Ba2NbTiO6 in P4/mmm, point defect V_O⁰ (next to 1 Nb and 1 Ti), 30-atom simulation cell by DFT-PBEsol → DOS near EF (about ±0.4 eV) 0.310 states/eV per atom